DFT results

r2SCAN gives ScFe2 (#227) a site moments (Sc) of -0.75 μB and a site moments (Fe) of 2.46 μB. r2SCAN+U gives Ba2NiRuO6 (#166) a site moments (Ni) of 1.65 μB. r2SCAN+U gives orthoferrite EuFeO3 a site moments (Eu) of 5.99 μB. r2SCAN gives AcInPuO6 (#163) a site moments (Pu) of 2.09 μB and a site moments (O) of -0.07 μB. r2SCAN gives ZrCo4Rh (#216) a site moments (Zr) of -0.35 μB, a site moments (Co) of 1.88 μB and a site moments (Rh) of 0.73 μB. r2SCAN predicts that La2MgCo9 (R3m) has a site moments (Mg) of -0.10 μB. r2SCAN predicts that Gd2PuO6 (P-3m1) has a site moments (Gd) of 6.86 μB and a site moments (Pu) of 1.99 μB. r2SCAN predicts that BaRhPtSn2 (#129) has a site moments (Rh) of 0.11 μB. r2SCAN+rVV10 gives PuHI (#129) a site moments (Pu) of 4.81 μB and a site moments (H) of 0.04 μB. r2SCAN+rVV10 gives KAmGeS4 (#4) a site moments (Am) of 5.88 μB. r2SCAN predicts that Ti2FeAl2 (#141) has a site moments (Ti) of -0.17 μB and a site moments (Fe) of 0.54 μB. r2SCAN gives TiAu3Zn (#12) a site moments (Ti) of 1.01 μB.